Calculated properties

Formula  Symmetry  System  Theory  Remark  Result
indium gallium oxide (amorphous, 1 In per 1 Ga)  -  Ga atom (bonded to 4 O; 2.35 Å from the defect) at an O vacancy (charge 0; the missing O was bonded to 3 Ga; nearest metals Ga at 1.4 Å, Ga at 1.9 Å, Ga at 2.3 Å, In at 3.4 Å and Ga at 3.7 Å)  r2SCAN  not checked against measurements; a learned potential made the glass; with the core hole its sign may differ  Ga 1s binding energy shift in the initial-state approximation, relative to the Ga mean in the pristine film -0.48 eV; initial-state Ga 1s core-level binding energy shift relative to the same atom in the defect-free structure -0.47 eV
a Ge dangling bond (backed by two Si and one Ge) near the interface of SiO2 on relaxed Si0.5Ge0.5(001)  -  1.4 Å into the Si0.5Ge0.5 from interface 1, total charge 0, reaction: Ge-F + H2O → Ge-OH + HF  HSE06  one path at one site in one model; not checked against measurements  forward reaction barrier 1.03 eV; Ea,rev 0.85 eV; energy change of the reaction (products minus reactants) 0.18 eV
rhodium silicide  Pnma, No. 62  Ge_i defect  PBEsol on r2SCAN geometries  not checked against measurements; it pushes an atom of Si off its site  Ge defect formation energy (reference: elemental bulk Ge) 2.94 eV
gaseous CF3NO  -  name: trifluoronitrosomethane  G0W0@ωB97X-D3(BJ)//ωB97X-D3(BJ)  not checked against measurements  binding energy of occupied level 6, counted from the highest, with levels of like energy grouped 20.5 eV; binding energy of occupied level 7, counted from the highest, with levels of like energy grouped 21.5 eV; binding energy of occupied level 8, counted from the highest, with levels of like energy grouped 23.4 eV; binding energy of occupied level 9, counted from the highest, with levels of like energy grouped 26.4 eV; binding energy of occupied level 10, counted from the highest, with levels of like energy grouped 37.0 eV; binding energy of occupied level 11, counted from the highest, with levels of like energy grouped 39.2 eV
niobium nitride  P-6m2, No. 187  Ni_N defect  r2SCAN  -  net Bader charge of nickel -0.82 e; magnetic moment on the Ni atom 0 μ_B; defect relaxation volume 9.3 Å3; minimum Ni-Nb distance 2.33 angstrom; minimum Ni-N distance 2.92 angstrom
gas-phase conversion of WCl3F2 to WCl2F3 via protonolysis by HF with release of HCl  -  -  transition-state theory with Eckart tunneling on ωB97M-V//ωB97X-D3(BJ)  this method missed its lab check on rates; overstated, as the saddle lies below the reactants; strong spin-orbit coupling is left out  log10 rate constant (cm3 molecule-1 s-1, 100 °C, high-P limit) -10.4; log10 rate constant (cm3 molecule-1 s-1, 200 °C, high-P limit) -11.0; log10 rate constant (cm3 molecule-1 s-1, 300 °C, high-P limit) -11.4; log10 rate constant (cm3 molecule-1 s-1, 400 °C, high-P limit) -11.6
IrO2  P42/mnm  Os migration by the interstitial mechanism  optB86b-vdW on r2SCAN geometries  not checked against measurements; a structure wasn't relaxed in its final electronic state  migration energy along [001] 0.50 eV; Em (3D) 1.62 eV; highest saddle-point energy along the Os diffusion path relative to bulk Os 6.09 eV; relative energy of the true interstitial configuration, referenced to the most stable configuration with the atom on a host site 0.46 eV; interstitial migration energy Em along a path that never takes a substitutional site 0.05 eV
gallium zinc oxide (amorphous, 1 Ga per 5 Zn)  -  Zn atom (bonded to 4 O; 3.78 Å from the defect) (the higher in coupling of 2 such) at an O vacancy (charge +2; the missing O was bonded to 1 Ga and 2 Zn; nearest metals Zn at 2.0 Å, Zn at 2.7 Å, Ga at 2.7 Å, Zn at 2.8 Å and Zn at 3.0 Å)  HSE06 on r2SCAN geometries  such values missed their lab check; a learned potential made the glass; includes a lasting rearrangement of the glass  ⁶⁷Zn NMR quadrupolar coupling parameter C_Q 16.5 MHz
the gas-phase ion-pair formation e⁻ + AlCl2(OCH2CF3) → AlCl2⁺ + OCH2CF3⁻ + e⁻  -  -  CCSD(T)//ωB97X-D3(BJ)  not checked against measurements  thermochemical threshold at 0 K 10.44 eV
amorphous In-Zn oxide (In:Zn = 1:2)  -  Zn atom (bonded to 5 O; 3.60 Å from the defect) at interstitial H (charge +1; as a hydroxyl; nearest metals Zn at 2.5 Å, Zn at 2.5 Å, Zn at 2.7 Å, Zn at 2.7 Å and In at 2.8 Å)  r2SCAN  not checked against measurements; a learned potential made the glass; without the cell's charged background, about 0.2 eV higher per unit of positive charge; with the core hole its sign may differ  Zn 1s binding energy shift in the initial-state approximation, relative to the Zn mean in the pristine film -0.55 eV; initial-state Zn 1s core-level binding energy shift relative to the same atom in the defect-free structure -0.02 eV
C_i near the Al2O3/4H-SiC(0001) interface  -  d = 4.0 Å into a-Al2O3, interface 2 (4H-SiC C face, (000-1)), 1Al+2O bonded at charge +2, 5Al bonded at charge -4  TASK  one site in one model; a metastable level in HSE06; not converged with the cell's size; the same calculation in HSE06 missed its lab check  defect level (+2/+1) above EV of 4H-SiC 0.62 eV
gaseous Ga(NH2)(NHtBu)2  -  name: amidobis(tert-butylamido)gallium  r2SCAN-D4//ωB97X-D3(BJ)  not checked against measurements; the ion is at best metastable  AEA 0.10 eV; anion vertical detachment energy 1.05 eV
c-silicon  -  O_i-N_Si, M_tot = 0 μ_B at q = +1, M_tot = 1 μ_B at q = 0  HISS  such values missed their lab check  photon energy of vertical emission on electron capture at charge +1, if radiative 0.25 eV; vertical photoionization energy for electron emission from charge state 0 1.34 eV; vertical photoluminescence energy for hole capture at charge 0 0.08 eV; optical ionization energy (vertical) for hole detrapping from charge +1 1.17 eV
a single In adatom at a close-packed step of Au(100)  -  -  transition-state theory on r2SCAN+rVV10  this method missed its lab check on barriers  per-path rate constant for adatom hopping on the terrace at 25 °C 95000 s⁻¹; per-path rate constant for adatom hopping on the terrace at 100 °C 3e+06 s⁻¹; per-path rate constant for adatom hopping on the terrace at 250 °C 1.6e+08 s⁻¹; per-path rate constant for adatom hopping on the terrace at 400 °C 1.4e+09 s⁻¹
combined attack of HF and H3O⁺ on a GeH(OH)2-SiH3 cluster representing SiGe with Ge–Si bond rupture in aqueous medium  -  3 additional explicit water molecules, 1 M preassociated etchant, associative pathway  LC-ωPBE-D3(BJ)/SMD//B3LYP-D4  this method missed its lab check  Gibbs energy change ΔG for forming the prereaction complex from the separated reactants at 25 °C 10.4 kJ/mol; free energy of TS1 with respect to the isolated reactants at 25 °C (Ge–F formation with 2 H transfers) 35.9 kJ/mol; ΔG(INT) vs. separated reactants (adduct, 25 °C) 7.8 kJ/mol; G(TS2) − ΣG(isolated reactants) for Ge–Si bond breaking with 4 H transfers at 25 °C 184.9 kJ/mol; Gibbs free energy of the product complex relative to the separated reactants at 25 °C -8.0 kJ/mol
amorphous InGaZnO4 with 6.9 OH/nm²  -  band of the Ga-O stretch of O bonded to Ga and Si (the higher in wavenumber of 2 such; one mode per cell) at the reacting site after the step O-H* + O-Si(SiCl3)Cl2* → (O)2Si(SiCl3)Cl* + HCl (earlier: Si2Cl6 binds at O-H and loses Cl as HCl; SiCl3 = trichlorosilyl), 1.2 nm² per periodic cell  r2SCAN+rVV10  one small patch, and a learned potential made the glass; the product may have lower forms  mean bond length ⟨r⟩ of the stretching bonds 1.817 angstrom; axial component of the bond's Cartesian interatomic force constant 15.2 eV/Å²; proportion of the band due to the named motion 75 %
trimolybdenum silicide  Pm-3n, No. 223  Ag_Mo defect  optB86b-vdW on r2SCAN geometries  not checked against measurements  solution energy of Ag relative to bulk Ag and bulk Mo 2.98 eV
monolayer AlGaSeTe2 in the α-In2Se3 structure (bottom to top: Te-Al-Se-Ga-Te)  -  relaxed from a polar starting structure with the fourfold-coordinated metal at the bottom and the sixfold-coordinated one on top  PBEsol with spin-orbit coupling  not checked against measurements; the polar form is unstable; another form is lower than the polar one  Γ-point valence band edge referenced to the upper vacuum level -5.119 eV; CBM with respect to the top-surface vacuum level (at 0.96 of the distance from Γ to M) -4.851 eV
amorphous In-Ga-Zn-O (In:Ga:Zn = 4:1:1)  -  O atom (bonded to 3 In; 3.67 Å from the defect) at interstitial H (charge -1; as a hydroxyl; nearest metals In at 2.6 Å, In at 2.7 Å, In at 2.7 Å, In at 2.7 Å and In at 2.7 Å)  r2SCAN  such values missed their lab check; a learned potential made the glass; the structure isn't a minimum in HSE06; it may ionize in a larger cell; metals trap two of the electrons, and in HSE06 such forms are almost never as stable as charge +1  nuclear quadrupole coupling constant C_Q of ¹⁷O 3.50 MHz; quadrupolar asymmetry parameter ηQ 0.71
bare Ru(0001)  -  band of the Ru-C stretch of C bonded to O and Ru (one mode per cell) at the reacting site after the step Ni(CO)4 → Ni(CO)3* + CO*, 1.0 nm² cell  PBEsol  the product may have lower forms  mean bond length ⟨r⟩ of the stretching bonds 1.881 angstrom
4H-silicon carbide  P63mc, No. 186  Ti_Si-Be_Si, Si(h) and Si(k) sites, total magnetization 1 μ_B (q = -1) and 0 μ_B (q = -2)  r2SCAN  such energies were too low in their lab check  photon energy of vertical emission on electron capture at charge -1, if radiative 1.28 eV; vertical photoionization energy for electron emission from charge state -2 2.09 eV; vertical photoluminescence energy for hole capture at charge -2 0.52 eV; optical ionization energy (vertical) for hole detrapping from charge -1 1.33 eV
α-alumina  -  Y_Al-La_Al, ground-state configuration in each charge state  r2SCAN  not checked against measurements  relaxation volume in charge state +1 with the Fermi level at the valence band maximum 29.9 Å3; relaxation volume in charge state +1 with the Fermi level at the conduction band minimum 37.9 Å3
solid Bi(iPr)3  -  molecular crystal, space group Pc, 2 formula units per primitive cell  rev-vdW-DF2  this method missed its lab check on differences between like compounds  ΔZPVE (solid → vapor) -1.6 kJ/mol
a free-standing (112) film of 8 cation layers cut from tetragonal (P42/nmc) Hf0.5Zr0.5O2  -  indexed on a 3.6 × 3.6 × 5.2 Å cell, Hf and Zr in alternate planes, with 2 H2O taken up on each face per 37 Å² cell  r2SCAN+rVV10  not checked against measurements; it may have no barrier to the lower form; sensitive to the arrangement of H; only metastable  cation Bader charge averaged over cation layer 1 (layer 1 at the face with the higher vacuum level) 2.68 e; cation Bader charge averaged over cation layer 2 (layer 1 at the face with the higher vacuum level) 2.68 e; cation Bader charge averaged over cation layer 3 (layer 1 at the face with the higher vacuum level) 2.68 e; cation Bader charge averaged over cation layer 4 (layer 1 at the face with the higher vacuum level) 2.68 e; cation Bader charge averaged over cation layer 5 (layer 1 at the face with the higher vacuum level) 2.68 e; cation Bader charge averaged over cation layer 6 (layer 1 at the face with the higher vacuum level) 2.69 e
bare W(110)  -  surface W atom (bonded to 10 W, and to O of the adsorbate; 0.1 Å above the adsorbate-free surface's top heavy atom; one of 2 alike) beside intact adsorbed W(CO)6, coverage 0.88 per nm²  r2SCAN on r2SCAN+rVV10 geometries  partly dissociated, with a bond stretched by over 18%; at best metastable, as a reacted form is lower  Q_Bader of W (ground state) 0.19 e; final-state partial charge on W from Bader analysis, including the charge of the core hole -0.35 e
tantalum arsenide  I41md, No. 109  isolated 0.59 nm thick (001) slab, 4 atomic layers thick, inequivalent surfaces, Ta-terminated top covered by an ordered hydrogen overlayer at 8.4 atoms nm⁻²  RPBE on rescaled r2SCAN geometries  not checked against measurements  adsorption energy per H atom relative to ½ H2 (negative = bound, no ZPE) -0.84 eV
gas-phase ligand exchange Co(tmeda)Cl2 + AlI3 → Co(tmeda)ClI + AlClI2  -  tmeda: tetramethylethylenediamine  r2SCAN-D4//ωB97X-D3(BJ)  not checked against measurements  ΔH of reaction at 298 K -26.5 kJ/mol
disilicon dinitride oxide  Cmc21, No. 36  O_N-N_O, charge -1, spin 1/2, about C1 symmetry, nucleus: O with 2 Si at 1.62 Å, 3.5 Å from the atom with the most spin  r2SCAN on HSE06 geometries  this charge is never the stable one  eQV_zz/h at the ¹⁷O nucleus -5.22 MHz; Voronoi atomic spin population ρ 0.037 electrons
wurtzite zinc oxide  -  S_O-Cu_Zn, charge +2, spin 1/2, about C1 symmetry, nucleus: S with 1 O at 1.65 Å, 1 Cu at 2.18 Å and 2 Zn at 2.38 to 2.41 Å, part of the defect, 2.18 Å from the atom with the most spin  HSE06  the isotropic part lacks core polarization  ³³S A-tensor eigenvalue with the smallest absolute value 19.3 MHz; ³³S HFC tensor principal component (intermediate in magnitude) 21.4 MHz; ³³S HFC tensor principal component (largest in magnitude) 87.6 MHz
reaction Al(hfac)(CH3)2* → Al(CH3)2* + hfac* on Al/Cu-terminated θ-CuAl2(101)  -  hfac: hexafluoroacetylacetonate  harmonic transition-state theory on optB88-vdW//rev-vdW-DF2  the same calculation in rev-vdW-DF2 missed its lab check on barriers; no saddle, and the path may rise further  log10 of the rate constant of the forward reaction in s⁻¹ at 200 °C 6.0; log10 of the rate constant of the forward reaction in s⁻¹ at 300 °C 7.6; log10 of the rate constant of the forward reaction in s⁻¹ at 400 °C 8.7; log10 of the reactive sticking coefficient at 300 °C 0.0
Ca-doped wurtzite ZnS with Ca on 4.17% of cation sites  -  cell and ions relaxed to zero stress, one Zn46Ca2S48 SQS cell, single ferroelectric domain  r2SCAN  not checked against measurements  e33 piezoelectric coefficient 0.27 C/m2; e31 piezoelectric coefficient -0.17 C/m2; e15 piezoelectric coefficient -0.12 C/m2; e31,f piezoelectric coefficient of a substrate-clamped film -0.27 C/m2
splitting of adsorbed H2 into 2 adsorbed hydrogen atoms on the molybdenum (110) surface carrying 12.5 CO species per square nanometer  -  slab cell with a surface area of 1.12 nm²  harmonic transition-state theory on RPBE//rev-vdW-DF2  getting through the layer probably has a higher barrier  log10 of the backward rate constant in site⁻¹ s⁻¹ at 300 °C and unit coverages 1.0